compound, symmetry, system, method, remark, result, experimental value
CaPdAlSi2, I-4m2, +3.6% biaxial strain in the (100) plane, HSE06, -, softest optical mode frequency at q = 0 (negative if unstable) 61.88 1/cm, -
Na2Rh, Fm-3m, -, PBEsol, -, ΔHf 0.93 eV atom⁻¹, -
In2Al3P5, #160, on the lattice of In2Al3As5, r2SCANh+SOC, -, calculated energy gap 2.05 eV, -
TaPd, P4/mmm, -, HSE06, -, mean density of states in a window of roughly ±0.2 eV centred on EF 0.557 states/eV per atom; mean Fermi speed 6.612 10⁵ m/s; polycrystalline shear modulus in the Voigt-Reuss-Hill approximation 75.59 GPa; polycrystalline Young's modulus (Hill) 203.7 GPa; elastic stiffness constant C11 398.5 GPa; elastic stiffness constant C12 116.9 GPa, -
SrCa2O3, #164, -, HSE06, -, calculated energy gap 5.00 eV, -
chalcopyrite zinc silicon phosphide, -, +1.5% biaxial strain in the (001) plane, PBEsol, -, calculated energy gap 1.00 eV, "ZnSiP2 (chalcopyrite, I-42d): band gap 2.13 eV (300 K, pseudodirect, undoped)"
TaNiGa, #216, +2% biaxial strain in the (001) plane, PET-OMat-S (machine-learned potential), -, softest optical mode frequency at q = 0 (negative if unstable) 180.9 1/cm, -
Fr2NbSeI5, #107, -, r2SCAN+D3(BJ)-ATM, -, harmonic mean of the directional hole effective masses 0.873 m₀, -
Li2Be2PSb, P4mm, on the lattice of Li2Be2PAs, PBEsol, without LO-TO splitting, highest phonon wavenumber at q = 0 (without LO–TO splitting) 596 1/cm, -
K2PCl5, I4mm, -, PBEsol, -, softest optical mode frequency at q = 0 (negative if unstable) 42.55 1/cm; average high-frequency dielectric constant 3.142; mean long-wavelength refractive index 1.772; birefringence (ne − no) -0.200, -
FeSi-type PtAl, -, -0.8% biaxial strain in the (111) plane, PBEsol, without LO-TO splitting, highest phonon wavenumber at q = 0 (without LO–TO splitting) 353 1/cm, -
ScRu2RhB2, Cmmm, -, r2SCAN, -, mass density 8.198 g/cc; average nearest-neighbor distance ⟨dNN⟩ 2.284 Å; lattice parameter along the a axis 5.498 Å; unit-cell parameter b 9.247 Å; unit cell dimension c 2.961 Å; average distance from the Sc site to its 20 nearest neighbors 3.087 Å, -